{"compound": "Ir(111) with adsorbed CCH2CHCCCH2CHC", "method": "rev-vdW-DF2", "remark": "this method missed its lab check", "formation energy (against CH4(g) and H2(g)) [eV]": 6.91}
{"compound": "Ge(100)(2×1) with two H atoms per dimer (one on each Ge)", "system": "etch step (*Ge)2GeF2 + F2(g) → (*Ge)GeF3 + *GeF (F2 breaking the Ge-Ge back bond; once the site has reacted with 1 HF), lateral cell size: 1.28 nm²", "method": "r2SCAN+rVV10", "zero-point correction to the reaction energy (from the separated reactants to the product) [eV]": 0.05}
{"compound": "corundum (aluminum oxide)", "system": "Si_Al defect, most stable configuration of each charge state", "method": "HSE", "remark": "not checked against measurements", "lowest principal value of the elastic dipole (positive if it expands the crystal) (charge +1, Fermi level at the valence band top) [eV]": -7.2, "middle principal value of the elastic dipole (positive if it expands the crystal) (charge +1, Fermi level at the valence band top) [eV]": -7.2, "highest principal value of the elastic dipole (positive if it expands the crystal) (charge +1, Fermi level at the valence band top) [eV]": 1.6}
{"compound": "Si-Si oxidation in Si(SiH3)(OH)2-SiH3 (Si cluster model) by aqueous H2O2 + NH3", "system": "3 additional explicit water molecules, 1 M preassociated etchant, stepwise oxidation", "method": "B3LYP-D4/C-PCM", "remark": "this method missed its lab check", "Gibbs energy rise at 25 °C (between the two points that set ωB97M-V's barrier) [kJ/mol]": 53.6}